Simulation summary

formula	space group	system	theory	remark	c [Å]	average nearest-neighbor distance at the 4-coordinate dopant site [Å]	volume change per atom [%]
tetragonal YNbO4	I41/a	Bi substituting for Nb, 25% Bi	HSE06	doubtful: the cells may differ in a second way, such as a distortion that only some of them made, so their differences needn't come from the stated change	11.02	1.999	1.192